DFT results

formula & space group & functional & result \\
\hline
hexagonal La$_3$N$_2$Cl & P6$_3$/mmc, hexagonal & r²SCAN & Im ε$_{inter}$ at ħω = 0.5 eV 12; Im ε$_{inter}$ at ħω = 0.75 eV 19; Im ε$_{inter}$ at ħω = 1 eV 20; Im ε$_{inter}$ at ħω = 1.25 eV 17; Im ε$_{inter}$ at ħω = 1.5 eV 7.7; Im ε$_{inter}$ at ħω = 2 eV 2.2 \\
hexagonal Al$_{12}$Pt$_7$Sr$_2$ & P$\bar{6}$, hexagonal & r²SCAN & Im ε$_{inter}$ at ħω = 3 eV 12; Im ε$_{inter}$ at ħω = 5 eV 7.1 \\